1. InAlAgLiS4 (I-4), strained +2.25% in shear between [001] and [100]: HSE06 hybrid DFT (remark: doubtful) hole effective mass mh* harmonically averaged over directions 1.489 m0